Simulation summary

Q: What does r²SCAN give for the 10 O atoms (those within 4 Å of the defect) at an O vacancy (charge 0; the missing O was bonded to 1 In, 1 Ga and 2 Zn; nearest metals Ga at 1.8 Å, In at 2.3 Å, Zn at 2.5 Å, Zn at 2.5 Å and Zn at 3.2 Å) in amorphous InGaZnO4 (remark: not checked against measurements; a learned potential made the glass)?
A: The mean initial-state O 1s binding-energy shift (relative to the same atoms without the defect) is 0.07 eV.